DFT results

1. beta-silicon nitride, P on the N site, on N bonded to 3 Si at 1.73 Å on average, magnetization 1 μB per cell at charge +1 and 0 μB per cell at charge 0, not the lowest-energy form at charge 0: HISS (remark: one charge is never the lowest (negative U); such values missed their lab check) relaxation energy (charge +1, from the geometry of charge 0) 0.79 eV, Huang Rhys factor (charge +1, from the geometry of charge 0) 10, effective phonon energy (charge +1, along the +1/0 configuration coordinate) 67 meV, relaxation energy (charge 0, from the geometry of charge +1) 0.84 eV, Huang Rhys factor (charge 0, from the geometry of charge +1) 11, effective phonon energy (charge 0, along the +1/0 configuration coordinate) 70 meV
2. two H sitting in one O vacancy of amorphous Ga-Zn oxide having Ga:Zn = 1:5, site-averaged value: HSE06 (remark: a learned potential made the glass; not checked against measurements) lowest single-hop barrier (charge 0, H moves among the metals) 0.69 eV, lowest single-hop barrier (charge 0, from two H on metals to one H on metal and a hydroxyl) 1.96 eV, lowest single-hop barrier (charge 0, from two H on metals to H2) 1.88 eV
3. the 180° domain wall on (010) in polar orthorhombic (Pca21) ZrO2, with the tetragonal pattern reversed and the polar layers shifted by half a cell, at +1% biaxial strain across the polar axis: HSE06 on r²SCAN+rVV10 geometries (remark: not checked against measurements) calculated band gap (of a single domain, on the supercell's k-mesh) 5.5 eV, calculated band gap (with the walls, on the supercell's k-mesh) 5.3 eV, valence band edge relative to a single domain's 0.07 eV, conduction band edge relative to a single domain's -0.12 eV
4. the gas-phase dissociative electron attachment e⁻ + ZrBr4 → ZrBr3⁻ + Br: r²SCAN-D4//ωB97X-D3(BJ) (remark: not checked against measurements; a ground state's spin is unsure) thermochemical threshold energy at 0 K 2.80 eV